Formula  Symmetry  System  Functional  Remark  Formation energy [eV]
TaO2F  Imma  neutral F vacancy, 32-atom cell, from the pure elements  PBEsol  -  5.7
Sc6Cu2O  #14  neutral missing oxygen atom, 36 atoms per supercell, pure elements as reference  r2SCAN  -  6.8
ordered Mg0.5Hg0.5Se0.5Te0.5  #25  neutral missing mercury atom, 32 atoms per supercell, pure elements as reference  r2SCAN  doubtful  2.3
Ca2MnSnSe4  P2/m  neutral Ca vacancy (site 2 of 2), 32-atom cell, from the pure elements  LDA  doubtful: it includes the strain energy of another functional's geometry  4.3
SrAuF4  I4/mcm  neutral Au interstitial, 24-atom cell, from the pure elements  PBEsol  -  1.7
ordered NbSe1.5Te0.5  #187  neutral antisite tellurium on the selenium sublattice (site 1 of 3), 36 atoms per supercell, pure elements as reference  vdW-DF-cx  doubtful: it includes the strain energy of another functional's geometry  0.7
ordered PdGa0.25Al0.75  #146  neutral antisite palladium on the gallium sublattice, 32 atoms per supercell, pure elements as reference  WC  doubtful: it includes the strain energy of another functional's geometry  1.2
NiAu2In  #123  neutral antisite nickel on the indium sublattice, 32 atoms per supercell, pure elements as reference  SevenNet-l3i5 (machine-learned potential)  -  1.1